Computed values

According to PET-OMat-S (machine-learned potential), GaAlNSb in Pmc21 has a Hill-averaged shear modulus GH of 31.75 GPa, a Hill-averaged Young's modulus of 83.60 GPa, a Poisson's ratio (Hill) of 0.317, a longitudinal sound velocity vl (polycrystalline) of 4.804 km/s, a vt (polycrystal) of 2.488 km/s and a ΘD (elastic) of 311.7 K.